tetragonal HgMnRbCsF6 (P4/nmm, no. 129) | MACE-MPA-0+D3(BJ) (machine-learned potential) (remark: doubtful: it relaxed to a cell whose proportions differ from the given one's by over 8%) | average volume per atom 20 Å³/atom